Simulation summary

DD-RSH-CAM run on B3 AlAs, point defect Na(Al) finished: d_min(Na–As), q = -2 = 2.59 angstrom, Na off-site displacement, q = -2 = 0.03 angstrom
HSE06 hybrid DFT run on zinc-blende GaAs (F-43m), Na on Ga's site finished: d_min(Na–As), q = 0 = 2.73 angstrom, Na off-site displacement, q = 0 = 0.99 angstrom, d_min(Na–As), q = -1 = 2.60 angstrom, Na off-site displacement, q = -1 = 0.59 angstrom